Simulation summary

[r2SCAN] Ti₃VIr₂ (space group P3̄m1): interband ε2 (3 eV) = 19, interband ε2 (5 eV) = 14
[HSE06] AlSbO₄ (space group Cmmm): calculated least direct gap = 3.82 eV, calculated band gap with spin-orbit coupling = 3.82 eV, calculated least direct gap with spin-orbit coupling = 3.82 eV
[r2SCAN] Zr₂AlSi₂ (space group Immm): states at the Fermi level per eV per atom of its element (Zr 4d) = 0.74, states at the Fermi level per eV per atom of its element (Al 3p) = 0.11, states at the Fermi level per eV per atom of its element (Si 3p) = 0.13
[r2SCAN] LiCuCdF₆ (space group P3̄1c): mean electron effective mass = 36.00 electron masses
[r2SCAN] NaCaP₃O₉ (space group P1̄): gap slope with pressure = 62.3 meV/GPa, calculated gap slope with log volume = -3.57 eV, calculated least direct gap slope with log volume = -3.91 eV, hydrostatic bulk modulus = 57.3 GPa
[r2SCAN] Au₂AgAl (space group Imm2): states at Fermi level with spin-orbit coupling = 0.22 per eV per atom
[r2SCAN+rVV10] C₁₆H₁₄N₂O₁₀ (space group P1̄): energy above hull = 209 meV/atom, cohesive energy = 5.12 eV/atom, density = 1.67 g/cm³
[r2SCAN] C15 PuAl₂: permittivity at 633 nm (ε1) = -1.1, permittivity at 633 nm (ε2) = 21
[HSE06] BeS (space group P63mc): calculated least direct gap = 5.27 eV, calculated band gap with spin-orbit coupling = 4.12 eV [observed: BeS (F-43m): band gap 5.5 eV]
[r2SCAN] BaPd₂Au (space group R3̄m): permittivity at 633 nm (ε1) = 0.30, permittivity at 633 nm (ε2) = 8.5
[r2SCAN] CaYAu₂ (space group Amm2): states at the Fermi level per eV per atom of its element (Ca 3d) = 0.36, states at the Fermi level per eV per atom of its element (Y 4d) = 0.93, states at the Fermi level per eV per atom of its element (Au 5d) = 0.036
[r2SCAN] InGa2Al2 (space group P4/mbm): absorption of a small sphere in water (400 to 700 nm) = 2.3 μm²/μm³, absorption of a small sphere in water (700 to 1350 nm) = 0.75 μm²/μm³